DFT results

| Crystal | Space group | Case | Theory | Remark | Result |
|---|---|---|---|---|---|
| GaAl7N8 | Cm | As on Ga's site, an ordered alloy | r2SCAN meta-GGA | - | Bader charge of the As atom (defect charge +2) 2.26 e; Bader charge of the As atom (defect charge 0) 1.30 e; Bader charge of the As atom (defect charge -1) 0.71 e; Bader charge of the As atom (defect charge -2) 0.16 e |
| dysprosium oxide | Ia-3, cubic | As on the Dy site, at the 8a Wyckoff position with 6 O nearest neighbours, average distance 2.28 Å | r2SCAN meta-GGA | - | Bader charge of the As atom (defect charge +2) 2.71 e; Bader charge of the As atom (defect charge 0) 1.77 e; Bader charge of the As atom (defect charge -2) 0.52 e |
| tetragonal barium titanate | P4mm, tetragonal | As on the Ba site | r2SCAN meta-GGA | the perfect host is probably unstable at 0 K | Bader charge of the As atom (defect charge +3) 2.49 e; Bader charge of the As atom (defect charge +2) 2.11 e; Bader charge of the As atom (defect charge +1) 1.79 e |
| YAG (YAG) | - | As on the O site | r2SCAN meta-GGA | - | Bader charge of the As atom (defect charge +5) 1.65 e; Bader charge of the As atom (defect charge +4) 1.03 e; Bader charge of the As atom (defect charge +3) 0.45 e; Bader charge of the As atom (defect charge +1) -0.85 e; Bader charge of the As atom (defect charge 0) -1.39 e; Bader charge of the As atom (defect charge -1) -1.95 e |
| cubic cadmium sulfide | F-43m, cubic | As on the S site | r2SCAN meta-GGA | this charge state isn't settled | Bader charge of the As atom (defect charge +1) -0.30 e |
| cubic SrTiO3 | Pm-3m | As on O's site | r2SCAN meta-GGA | - | Bader charge of the As atom (defect charge +5) 1.51 e; Bader charge of the As atom (defect charge +3) 0.61 e; Bader charge of the As atom (defect charge +1) -0.38 e; Bader charge of the As atom (defect charge -1) -1.22 e |
| h-BN | P63/mmc | As on B's site | r2SCAN+rVV10 | - | Bader charge of the As atom (defect charge +2) 2.42 e; Bader charge of the As atom (defect charge +1) 1.85 e; Bader charge of the As atom (defect charge 0) 1.58 e; Bader charge of the As atom (defect charge -2) 0.71 e |
| magnesium oxide | - | As on the O site | r2SCAN meta-GGA | - | Bader charge of the As atom (defect charge +5) 1.42 e; Bader charge of the As atom (defect charge +4) 0.82 e; Bader charge of the As atom (defect charge +3) 0.23 e; Bader charge of the As atom (defect charge +2) -0.62 e; Bader charge of the As atom (defect charge +1) -1.12 e; Bader charge of the As atom (defect charge 0) -1.68 e |
| macedonite (lead titanate) | - | As on the O site, Wyckoff 1b site, 1-fold coordinated by Ti, mean neighbour distance 1.76 Å | r2SCAN meta-GGA | - | Bader charge of the As atom (defect charge +5) 1.41 e; Bader charge of the As atom (defect charge +3) 0.79 e; Bader charge of the As atom (defect charge +1) -0.47 e; Bader charge of the As atom (defect charge 0) -0.78 e; Bader charge of the As atom (defect charge -1) -1.06 e |
| gallium nitride | - | As in an interstitial position | r2SCAN meta-GGA | - | Bader charge of the As atom (defect charge +3) 1.22 e; Bader charge of the As atom (defect charge +1) 0.49 e; Bader charge of the As atom (defect charge 0) 0.02 e; Bader charge of the As atom (defect charge -1) -0.38 e |
| carbon | Fd-3m, cubic | substitutional As impurity | r2SCAN meta-GGA | - | Bader charge of the As atom (defect charge +1) 1.73 e; Bader charge of the As atom (defect charge 0) 1.67 e |
| ordered GeSe0.75S0.25 | P-1, triclinic | As on the Ge site, ordered alloy, Wyckoff position 2i with 1 S and 2 Se neighbors at an average distance of 2.53 Å | r2SCAN+rVV10 | - | Bader charge of the As atom (defect charge +1) 0.67 e; Bader charge of the As atom (defect charge -1) 0.18 e |